DFT results

step in which adsorbed CH₂CHCCH₂O and adsorbed O react to give adsorbed CHCHCCH₂O and adsorbed OH on Ru(10-15) | r²SCAN+rVV10//rev-vdW-DF2 (remark: not checked against measurements) | reaction energy with each species adsorbed separately: 0.00 eV